Q: What does rev-vdW-DF2 give for the transition state for diffusion of O into the Si-terminated C54-TiSi2(111) surface (axes a < b < c, the most weakly bound atom of an adsorbed layer of 4.4 O atoms/nm² (3 per cell), with the others left on the surface, between its most stable site on the surface and that up to 2.15 Å deep) (remark: the clean surface is partly reconstructed)?
A: The O height above the topmost atoms of the clean surface is -0.77 Å, the minimum O–Si interatomic distance is 1.71 Å, the minimum O–Ti interatomic distance is 1.91 Å, the shortest distance from this oxygen atom to another oxygen atom of the layer is 2.51 Å and the net charge on oxygen (Bader partitioning) is -1.47 e.